Computed values

The In-Pt pair (In on Cu's site and Pt on Cu's site) in cubic Cu (Fm-3m) (108-site supercell, pair separation 2.66 Å, lattice-site separation 2.53 Å, 4 common host neighbors) was studied in PBEsol on rescaled r2SCAN geometries (remark: the same calculation in r2SCAN missed its lab check on indium's pairs in Cu and Ag), where its E_bind (> 0 attractive, < 0 repulsive) equals 0.028 eV.